Calculated properties

isolated neutral Si–Ta diatomic system, lowest electronic state found, relative to the separated-atom limit by scalar-relativistic ωB97M-V (remark: not checked against measurements) => interaction energy ΔE_int at 0.6 Å 792.5 eV, interaction energy ΔE_int at 0.7 Å 465.6 eV, interaction energy ΔE_int at 0.8 Å 290.5 eV
gaseous HfF2 by ωB97M-V//PBE0-D3(BJ) => ground-state multiplicity 1
tetragonal molybdenum disilicide [I4/mmm], suspended (110)-oriented film, 1.81 nm in thickness,, 8 layers of atoms, upper face decorated with ordered nitrogen adatoms (5.6 nm⁻²), J ∥ [1-10], T = 300 K by r2SCAN (remark: not checked against measurements) => ballistic-limit G/W 5.09 G₀/nm, ballistic conductance per unit area 0.218 ×10¹⁵ S/m², ratio of ballistic conductance per cross-sectional area to that of the bulk 1.93, CRTA conductivity divided by the bulk value at identical τ 0.874, ballistic conductance relative to the clean film along the same crystal direction 0.823
dissociation of adsorbed CH3NH into adsorbed CH3N and H on the Al/Rh-terminated RhAl(110) surface by rev-vdW-DF2 (remark: not checked against measurements) => reaction energy for separately adsorbed reactants and products -0.23 eV
Ge-Si bond breaking by F⁻(aq) in SiGe modeled as a Ge(SiH3)2(OH)-SiH3 cluster, 1 M etchant, 3 more waters treated explicitly, associative channel by LC-ωPBE-D3(BJ)/SMD//B3LYP-D4 (remark: this method missed its lab check) => relative Gibbs energy of the pre-reactive complex (25 °C, separated reactants as zero) 25.3 kJ mol⁻¹, Gibbs free energy at 25 °C of adduct intermediate Int1 referenced to the infinitely separated reactants 40.5 kJ mol⁻¹, free energy of the second transition state (Ge–Si bond breaking) relative to the isolated reactants at 25 °C 160.3 kJ mol⁻¹, Gibbs free energy of the second intermediate (bond cleaved, new group on the central atom) relative to the separated reactants at 25 °C 151.4 kJ mol⁻¹, Gibbs free energy of TS3 (H transfer) relative to the separated reactants at 25 °C 157.7 kJ mol⁻¹, relative Gibbs energy of the post-reaction complex (25 °C, separated reactants as zero) 42.7 kJ mol⁻¹
a free-standing (-101) film of 5 cation layers cut from monoclinic (P21/c) Hf0.5Zr0.5O2, Hf and Zr in alternate planes, bare by r2SCAN+rVV10 (remark: the same calculation in HSE06 missed its lab check; the k-mesh can miss a band edge) => bulk-referenced ionization potential on the side with the higher vacuum level 7.10 eV, bulk-referenced IP of the surface with the lower vacuum energy 7.06 eV
germanium, substitutional Hg dopant (HgGe), net magnetization 1 μB (q = -1), 0 μB (q = -2) by HSE06 (remark: such values missed their lab check) => spectral width of the emission at T = 0 K (e⁻ capture, initial q = -1) 0.07 eV
amorphous organosilicate dielectric (SiCOH) averaging 0.67 methyl groups per silicon atom (simulated as Si27C18O45H54), reaction Si-CH3 + HF → Si-F + CH4 of one molecule with one Si-CH3 bond, scission of a representative 1.84 Å bond, with 3 O and 1 C around the attacked silicon and 3 H and 1 Si around the leaving carbon, whose other bonds lie 110°, 111° and 111° from it by r2SCAN+rVV10 (remark: not checked against measurements; the glass is a bond-switching model) => energy of the pre-reaction complex relative to the gas-phase molecule and the bare glass -0.46 eV